DFT results

crystal  space group  case  functional  remark  result
YHBrI  P63mc  -  HSE06+D3  -  cell length a 3.898 Å; unit cell dimension c 15.09 Å; mass per unit volume 4.962 g/cm3; mean NN distance 2.625 Å; avg. interlayer spacing 7.545 Å
InGa₄As₂Sb₃(112̄0) surface  R3m, rhombohedral  8.5 Å thick film  rMS-RPBEl  doubtful: it includes the strain energy of another functional's geometry  E_surf 0.41 J/m²
Ba₄Bi₂O  I4mm, tetragonal  -  HSE06 hybrid DFT  -  computed E_gap 1.12 eV
Ba3MgLa3Se8  R-3m  -  HSE06 hybrid DFT  -  average DOS within approximately ±0.4 eV of the Fermi level 0.225 states/eV per atom
VPt₄(110) surface  I4/m, tetragonal  4.3 Å thick film  AM05  -  average DOS within approximately ±0.2 eV of the Fermi level 1.603 states/eV per atom
Pd₃Au(100) surface  I4/mmm, tetragonal  7.9 Å thick film  DFT (PBEsol)  -  computed E_gap 0.00 eV
MgFe₂  P6₃/mmc, hexagonal  -  PET-OMat-S (machine-learned potential)  -  formation enthalpy 0.08 eV per atom
Co4GaAl3  Pmmm  neutral Al vacancy (site 1 of 2), 32-atom cell, from the pure elements  optPBE-vdW  -  E_form 2.91 eV
Pt₈Al₂₁  I4₁/a, tetragonal  point defect Ga_Pt (10-fold site), substitution level 1/16  r2SCAN meta-GGA  -  cell length a 13.01 Å; unit cell dimension c 10.66 Å; average distance from the dopant site to its 10 nearest neighbors 2.744 Å; change in average atomic volume 0.473 %
MgYAl4  P-3m1  -  DFT-LDA  -  average DOS within approximately ±0.4 eV of the Fermi level 0.474 states/eV per atom
CrIr₃  Pm3̄m, cubic  -  r2SCAN meta-GGA  -  average DOS within approximately ±0.2 eV of the Fermi level 0.671 states/eV per atom; avg. Fermi velocity vF 5.907 10⁵ m/s; degree of spin polarisation around EF 40.56 %; maximum local spin moment 2.478 μ_B
Ta₂ReS₅Se  Cm, monoclinic  2D sheet, 1L  r²SCAN+D3(BJ)  -  formation enthalpy -1.02 eV per atom
LaRuIrP2  P4/nmm  -  HSE06 hybrid DFT  -  computed E_gap 0.00 eV
Li₂TeI₆  -  point defect V_Te⁰ in a sheet, supercell of 63 atoms  DFT (PBEsol)  -  workfunction 5.67 eV
MgY₂SiO₆  R3̄, rhombohedral  point defect V_Si⁰, supercell size: 40 atoms, reference: pure elements  r2SCAN meta-GGA  -  E_form 14.97 eV
BaMgAl2Si  Imm2  neutral Al vacancy (4-fold site), 25-atom cell, from the pure elements  DFT (PBEsol)  -  E_form 1.33 eV
BaY₄In₅(110) surface  P4/mmm, tetragonal  5.3 Å thick film  HSE06 hybrid DFT  -  computed E_gap 0.00 eV
HfTa₅Ag₂  P4̄m2, tetragonal  -  r²SCAN+SOC  doubtful: it includes the strain energy of another functional's geometry  formation enthalpy 0.23 eV per atom
Mg₂Cd₃Se₂Te₃(100) surface  Imm2, orthorhombic  8.9 Å thick film  SCAN+rVV10  doubtful: the cells may differ in a second way, such as a distortion that only some of them made, so their differences needn't come from the stated change  EA 3.86 eV
SrScAs(100) surface  P4/nmm, tetragonal  6.4 Å thick film  r²SCAN+D3(BJ)-ATM  doubtful  workfunction 3.05 eV
Fe₅SbAs₃  Imm2, orthorhombic  -  DFT (PBEsol)  -  average DOS within approximately ±0.4 eV of the Fermi level 0.904 states/eV per atom; degree of spin polarisation around EF -27.05 %; maximum local spin moment 1.922 μ_B; mixing energy relative to Fe₅Sb₄ and Fe₅As₄ in the Imm2 structure 39.40 meV per atom
Y₈Si₅As  I4̄, tetragonal  -  DFT-LDA  -  average DOS within approximately ±0.4 eV of the Fermi level 0.600 states/eV per atom
CsK2CdF5  Immm  neutral Cd vacancy, 36-atom cell  r2SCAN meta-GGA  -  average nearest-neighbor outward relaxation at the defect site 0.216 Å; maximum host-atom displacement Δr_max 0.275 Å
La3Y2ScO6  C2/m  -  DFT (PBEsol)  -  mixing energy relative to LaYO₂ and LaScO₂ in the R3̄m structure 4.757 meV per atom